Calculated properties

rSCAN gives RbClF (I4/mmm) (remark: doubtful: it includes the strain energy of another functional's geometry) an E$_f$ of -1.99 eV per atom.
DFT (PBEsol) gives MgBe5NiO8 (Immm) an E$_f$ of -2.04 eV per atom.